| Formula | Symmetry | System | Method | Mean distance from Pd to its 13 nearest neighbours [Å] | Mean distance from Pt to its 13 nearest neighbours [Å] |
|---|---|---|---|---|---|
| Ni₂PdPtSi₂ | P2₁/m | 2/2 superlattice | r2SCAN | 2.772 | 2.778 |